DFT results

formula  symmetry  case  method  result
SrAg3Ga  I4mm  -  r²SCAN-L  density of states within about 0.2 eV of the Fermi level 0.481 states/eV per atom
AgPd2W  P4/mmm, #123  +1.5% biaxial strain in the (001) plane  r2SCAN  density of states within about 0.2 eV of the Fermi level 0.443 states/eV per atom; mean Fermi velocity 5.753 10⁵ m/s; energy relative to the unstrained cell 6.233 meV/atom; mean in-plane stress, positive in tension 4.272 GPa
AgCaInY  F-43m, #216  -  r2SCAN  density of states within about 0.2 eV of the Fermi level 0.488 states/eV per atom; mean Fermi velocity 5.948 10⁵ m/s; Drude plasma energy (mean over directions) 4.452 eV; resistivity times mean free path, ρλ (mean over directions) 15.11 10⁻¹⁶ Ω m²
LaPd2Y  P4/mmm, #123  on the lattice of LaYAg2  r²SCAN+SOC  density of states within about 0.2 eV of the Fermi level 0.763 states/eV per atom; mean Fermi velocity 4.869 10⁵ m/s
Au3Si  Pm-3m, #221  -  OFR2  density of states within about 0.2 eV of the Fermi level 0.355 states/eV per atom; mean Fermi velocity 8.178 10⁵ m/s
Mg2Rh  P-3m1, #164  -  r²SCAN+rVV10  density of states within about 0.2 eV of the Fermi level 0.421 states/eV per atom
Pt3Ta  Pm-3m, #221  on the lattice of TaRu3  r²SCAN+SOC  density of states within about 0.2 eV of the Fermi level 1.035 states/eV per atom; mean Fermi velocity 2.741 10⁵ m/s
ScAgCuAl  F-43m  -  r2SCAN  density of states within about 0.2 eV of the Fermi level 0.375 states/eV per atom; mean Fermi velocity 6.024 10⁵ m/s; Drude plasma energy (mean over directions) 5.006 eV; resistivity times mean free path, ρλ (mean over directions) 13.27 10⁻¹⁶ Ω m²
Ti3Pt2CoAl3  P-62m  -  LDA  density of states within about 0.2 eV of the Fermi level 0.614 states/eV per atom
Cu2Ni  I4/mmm, #139  -  PBEsol  density of states within about 0.2 eV of the Fermi level 0.671 states/eV per atom; mean Fermi velocity 4.394 10⁵ m/s; Drude plasma energy (mean over directions) 6.281 eV; Drude plasma energy (in the basal plane) 6.413 eV; Drude plasma energy (along c) 6.010 eV; resistivity times mean free path, ρλ (mean over directions) 6.729 10⁻¹⁶ Ω m²
HfPd5Zn  P4/mmm  -  r2SCAN  density of states within about 0.2 eV of the Fermi level 0.410 states/eV per atom
Cu2NiO2  P-3m1, #164  -  PBEsol+U+SOC  density of states within about 0.2 eV of the Fermi level 0.332 states/eV per atom; largest spin moment on one atom 1.652 μB; largest orbital moment on one atom, in size 0.159 μB